DFT results

[r2SCAN+rVV10] single Ti adatom at a type-A step edge (square microfacet) of Au(111) (remark: the adatom is metastable, as it's lower once it enters or rearranges the surface): shortest distance to an Au atom at the bottom of the step = 2.64 Å, Bader charge at the foot of the step = 1.38 e, absolute Hirshfeld spin magnetic moment at the base of the step = 1.56 μB